Calculated properties

[HISS] rhombohedral InAu2Sb(11-20) surface (R-3m, no. 166), t_film = 8.3 Å: work function = 4.66 eV
[r2SCAN] Cu4As (I4/m), (110) surface, 12.3 Å film: work function = 4.11 eV
[LDA] trigonal HfSeTe (P-3m1, no. 164), 2D sheet, 1 layer thick (remark: doubtful): work function = 5.01 eV
[LDA] monoclinic Ba3Au4Cu2(110) surface (C2/m, no. 12), t_film = 8.5 Å: work function = 2.49 eV
[LDA] orthorhombic SnGe(001) surface (Pmma, no. 51), H-terminated 18.5 Å slab: work function = 4.44 eV
[r²SCAN+SOC] Ti3WAl2C2 (P3m1), (11-20) surface, 4.5 Å film: work function = 3.79 eV
[WC] tetragonal MgScHf(100) surface (P4/nmm, no. 129), t_film = 11.1 Å: work function = 2.61 eV
[r2SCAN] tetragonal TaSn2(101) surface (I4/mcm, no. 140), t_film = 8.6 Å: work function = 4.36 eV
[LDA] tetragonal Sc2Ag3(110) surface (I4/mmm, no. 139), t_film = 7.4 Å: work function = 4.12 eV
[r2SCAN] cubic Pd2Ni6N(111) surface (Fm-3m, no. 225), t_film = 12.7 Å: work function = 5.18 eV
[HSE06] rhombohedral BaIrNiZn(11-20) surface (R3m, no. 160), t_film = 6.4 Å (remark: doubtful: the cells may differ in a second way, such as a distortion that only some of them made, so their differences needn't come from the stated change): work function = 3.16 eV
[HSE06] orthorhombic diniobium carbide(010) surface (Pnma, no. 62), t_film = 9.2 Å: work function = 3.16 eV
[N12] Nb3CN2 (P-62m), (10-10) surface, 17.8 Å film: work function = 3.56 eV
[rMS-RPBEl] orthorhombic Ti2PtAl3(100) surface (Cmmm, no. 65), t_film = 9.5 Å: work function = 3.91 eV
[HSE06+D3(BJ)] SbP (R3m), sheet, 5 layers (remark: doubtful): work function = 3.93 eV
[r2SCAN] tetragonal FeCo4Al3(110) surface (P4/mmm, no. 123), t_film = 8.0 Å (remark: doubtful): work function = 4.88 eV